DFT results

At the r2SCAN level, bcc-W(100) + 1 Cl adatom/cell (surface cell area 161 Å²) (remark: the bare face reconstructs in this cell) shows an avg. W-Cl bond length, deposit–substrate of 2.49 Å.